DFT results

When the reaction N2H4* + Br* → NH2NH* + HBr* on N-terminated ε-TaN(10-11) is calculated with RPBE//rev-vdW-DF2 (remark: not checked against measurements), the reaction energy for separately adsorbed reactants and products is 1.36 eV.
When the Ir(CH2CHCH2)3* → Ir(CH2CHCH2)2(CH2CCH2)* + H* step on the Si-terminated IrSi(011) slab (axes b < a < c) is calculated with rev-vdW-DF2 (remark: this method missed its lab check), the Ea from the adsorbed reactant is 1.31 eV and the apparent activation energy relative to the gas-phase reactant is -0.99 eV.
When m-ZrO2 (space group P21/c) with substitutional La at 3.12% and Gd at 3.12% of cation sites plus charge-compensating vacancies at 1.56% of O sites (stress-free, Zr30LaGdO63 SQS supercell, one configuration) is calculated with DFT-r2SCAN (remark: not checked against measurements), the short lattice constant of the pseudocubic cell is 5.177 Å, the intermediate-length cell edge in the pseudocubic setting is 5.253 Å and the largest pseudocubic lattice parameter is 5.350 Å.
We ran ωB97X-D3(BJ) on gaseous GeMe3(acac)⁺ (doublet, in loosely held pieces, cation of: (acetylacetonato)trimethylgermane) and found that its Ge Hirshfeld charge is 0.58 e and its Hirshfeld spin on Ge is 0.06.
We ran LAK on r²SCAN geometries on a Zn atom (bonded to 3 O; 3.23 Å from the defect) at an O vacancy (charge +2; the missing O was bonded to 1 In, 1 Ga and 1 Zn; nearest metals Zn at 2.0 Å, In at 2.3 Å, Ga at 2.9 Å, Zn at 3.2 Å and Ga at 3.3 Å) in amorphous InGaZnO4 of low density (4.75 g/cm³) (remark: such values missed their lab check; a learned potential made the glass) and found that its C_Q(⁶⁷Zn) is 51.3 MHz.
We ran B3LYP-D4/C-PCM on the aqueous etch step in which H2O, aided by the F⁻ ion, breaks the Si-O bond of the SiO2 model cluster Si(OSiH3)2F-OSiH3 (extra explicit waters: 3, etchant: 1 M, mechanism: associative) (remark: this method missed its lab check) and found that its free-energy increase ΔG at 25 °C between the two states identified by ωB97M-V as setting the barrier is 55.4 kJ/mol.
When the reaction Mo(N(CH3)2)4* → Mo(CH3NCH2)(N(CH3)2)3* + H* on Mo(110) precovered with 9.1 C per nm² (1.75 nm² cell) is calculated with harmonic transition-state theory on RPBE//rev-vdW-DF2 (remark: the surface itself rearranges; the layer rearranges into a lower form than its reference; the layer has a lower arrangement that the search missed; counts from the reactant's rearranged layer; may include a further rebuilding of the surface), the log10 kb (s⁻¹ per site, unit coverages) at 300 °C is -6.6.
We ran harmonic transition-state theory on r²SCAN+rVV10//rev-vdW-DF2 on the decomposition SiH2Cl* → SiH2* + Cl* over Ni-terminated δ-Ni2Si(100), indexed with b < a < c (remark: the same calculation in rev-vdW-DF2 missed its lab check on barriers) and found that its log10 of the rate constant of the forward reaction in s⁻¹ at 200 °C is 7.7, its log10 of the rate constant of the forward reaction in s⁻¹ at 300 °C is 8.6, its log10 of the rate constant of the forward reaction in s⁻¹ at 400 °C is 9.2 and its log10 kb (s⁻¹ per site, unit coverages) at 300 °C is 10.3.
When Zn solute at the Σ3 (112)[1-10] STGB in fcc Cu (solute on a boundary-plane Cu site, areal density one per 0.63 nm²) is calculated with DFT-r2SCAN (remark: this method missed its lab check), the E_seg relative to a substitutional site in bulk Cu (negative if bound) is -0.03 eV.
When an O atom (bonded to 2 Ga and 1 Zn; 3.52 Å from the defect) at an O vacancy holding one H (charge +1; as H on metal; the missing O was bonded to 1 In, 1 Ga and 1 Zn; nearest metals Zn at 1.8 Å, In at 2.2 Å, Ga at 2.7 Å, Zn at 3.3 Å and Zn at 3.7 Å) in a-In–Ga–Zn–O with cation ratio In:Ga:Zn = 1:3:2 is calculated with DFT-r2SCAN (remark: not checked against measurements; a learned potential made the glass; without the cell's charged background, about 0.2 eV higher per unit of positive charge; with the core hole its sign may differ), the initial-state oxygen 1s core-electron binding energy minus its mean value in the film without defects is -0.09 eV and the initial-state chemical shift of the O 1s XPS binding energy from the same atom's defect-free value is 0.03 eV.
When Os on Si's site in beta-Si3N4 [P63/m] (net spin 2 μB at charge -4 and 1 μB at charge -5, in a metastable form at charge -4) is calculated with DFT-r2SCAN (remark: one charge is never the lowest (negative U); an unsure charge correction; such values missed their lab check), the emission linewidth at 0 K for electron capture by the -4 charge state is 0.52 eV and the emission linewidth at 0 K for hole capture by the -5 charge state is 0.49 eV.
We ran PBE0-D3(BJ)//ωB97X-D3(BJ) on gaseous RuCpMe (name: (cyclopentadienyl)(methyl)ruthenium) (remark: not checked against measurements; an electronic state is unsure) and found that its vertical electron affinity is 0.20 eV.
We ran DFT-r2SCAN on the Σ33(118)[1-10] symmetric tilt GB in bcc Ta (remark: not checked against measurements) and found that its Griffith work of fracture to the crystal's plain, relaxed surfaces is 4.46 J m⁻² and its perfect-crystal cleavage energy for the planes of the boundary is 5.70 J m⁻².
We ran B3LYP-D4/C-PCM on the first transition state in the aqueous cleavage of the Si-O bond of Si(OSiH3)2(NH2)-OSiH3 (a cluster model of silicon oxynitride) by OH⁻ (3 further explicit waters, etchant at 1 mol/L, associative path; at this point: Si-O forms) and found that its r(Si–O_leaving) is 1.643 Å, its imaginary frequency (absolute value) is 123 cm-1, its d(Si–O) of the forming bond is 2.509 Å and its angle between the incoming and leaving groups at the reaction center is 82 °.
We ran HSE06 ΔSCF on a Hf atom (bonded to 7 O at 1.93 to 2.63 Å and 1 H at 1.96 Å; bonded to the added H; 1.3 Å into the monoclinic HfO2 from the interface) at interstitial H (charge -1; 1.2 Å into the monoclinic HfO2 from the interface) in a stack of (001)-oriented monoclinic HfO2 on amorphous SiO2 (remark: atoms' shifts narrowly missed their lab check; one small model of the interface; the frozen core made Hf's shifts 21% too large in test molecules) and found that its Hf 4f core-electron binding energy (CEBE) minus its mean inside the monoclinic HfO2 without the defect is -0.77 eV.
We ran r²SCAN+rVV10//rev-vdW-DF2 on the reaction 7/2 [Al(N(CH3)2)3]2(g) + 3 [CuCl]3(g) → Cu9Al4(s) + 3 AlCl3(g) + 21 CH3NCH2(g) + 21/2 H2(g) (remark: this method missed its lab check, putting depositions too far uphill) and found that its reaction energy (electronic) is 25.22 eV, its ΔG_rxn (200 °C, each gas at 1 bar) is 0.63 eV, its ΔG_rxn (300 °C, each gas at 1 bar) is -3.67 eV and its ΔG_rxn (400 °C, each gas at 1 bar) is -7.99 eV.